According to r²SCAN, MgGaON (Pca21) has an electron density of states mass of 0.26 m_e, an effective density of conduction states at 300 K of 3.4e+18 per cm³, a distance to the next conduction band of 3.31 eV, a hole mass of 1.6 m_e, a hole density of states mass of 3.8 m_e and an effective density of valence states at 300 K of 1.8e+20 per cm³.
According to r²SCAN, Ti₂TaPd₈ (C2/m, no. 12) has a plasma frequency of 3.06 eV, a rms Fermi velocity of 3.48 ×10⁵ m/s, a resistivity times mean free path of 20.0 ×10⁻¹⁶ Ω m², a lowest plasma frequency of 2.48 eV, a highest plasma frequency of 3.36 eV and a resistivity times mean free path along best axis of 15.3 ×10⁻¹⁶ Ω m².